Task: estimate the HSE06 result for YAgZnAs$_2$ (P3m1).
Answer: ΔE$_f$ -0.76 eV per atom

Task: estimate the r²SCAN result for the (11-1) surface of Ag2MgHfO4 (C2/c).
Answer: IP 5.37 eV